DFT results

1. gaseous WMe⁺, cation of: methyltungsten: ωB97M-V//ωB97X-D3(BJ) ground-state 2S + 1 value 5
2. gaseous SnMe⁻, anion of: methyltin: ωB97M-V//ωB97X-D3(BJ) ground-state 2S + 1 value 3